formula, space group, case, functional, atomic volume [Å³/atom]
ordered Na0.5Li0.5CaMnV2P3O12, No. 1, -, r2SCAN+U, 11.4
Bi2Pt2AuTe4, No. 164, -, r2SCAN+rVV10, 25.7
LiBi6Zr6S19Cl5, Pmn21, no spin, r2SCAN+rVV10, 24.6
Sr8Hf3Ge5O24, No. 83, -, r²SCAN, 12.0